{"formula": "Sn₄AuSb", "sg": "C2/c", "case": "(001) facet, d_slab = 11.8 Å", "xc": "r2SCAN", "remark": "doubtful: it includes the strain energy of another functional's geometry", "specific surface energy [J/m2]": 0.4}
{"formula": "ordered LiTe₀.₅S₁.₅", "sg": "P2₁/c", "case": "(001) facet, d_slab = 3.8 Å", "xc": "MACE-MPA-0 (machine-learned potential)", "specific surface energy [J/m2]": 0.2}
{"formula": "FeMnBaP₂", "sg": "I4̄m2", "case": "(100) facet, d_slab = 3.8 Å", "xc": "r2SCAN", "specific surface energy [J/m2]": 0.8}
{"formula": "SnCa₂Te₃", "sg": "Immm", "case": "(010) facet, d_slab = 9.5 Å", "xc": "r2SCAN+rVV10+SOC", "remark": "doubtful: it includes the strain energy of another functional's geometry", "specific surface energy [J/m2]": 0.4}
{"formula": "GaPt₂Mg₄Ge", "sg": "P6̄m2", "case": "(112̄0) facet, d_slab = 10.9 Å", "xc": "rMS-RPBEl", "remark": "doubtful: it includes the strain energy of another functional's geometry", "specific surface energy [J/m2]": 1.1}
{"formula": "VNbTa₂N₄", "sg": "P6̄m2", "case": "(112̄0) facet, d_slab = 5.8 Å", "xc": "LDA", "remark": "doubtful: it includes the strain energy of another functional's geometry", "specific surface energy [J/m2]": 3.6}
{"formula": "Al3BN2P2", "sg": "P3m1", "case": "(11-20) surface, 4.9 Å film", "xc": "PBEsol", "specific surface energy [J/m2]": 1.0}
{"formula": "Ga₃ZnLa", "sg": "P2₁/m", "case": "(001) facet, d_slab = 17.1 Å", "xc": "PET-OMat-S (machine-learned potential)", "specific surface energy [J/m2]": 0.7}
{"formula": "MoV₈", "sg": "I4/mmm", "case": "(100) facet, d_slab = 8.9 Å", "xc": "LDA", "remark": "doubtful: it includes the strain energy of another functional's geometry", "specific surface energy [J/m2]": 3.0}
{"formula": "Ru₅V₄Sc", "sg": "P4/mmm", "case": "(110) facet, d_slab = 4.2 Å", "xc": "PBEsol", "specific surface energy [J/m2]": 2.4}
{"formula": "Rh4NiSi2", "sg": "R-3m", "case": "(10-11) surface, 10.3 Å film", "xc": "PET-OMat-S (machine-learned potential)", "specific surface energy [J/m2]": 2.0}
{"formula": "PdPtSrO₆", "sg": "P312", "case": "(112̄0) facet, d_slab = 10.4 Å", "xc": "r2SCAN", "specific surface energy [J/m2]": 1.4}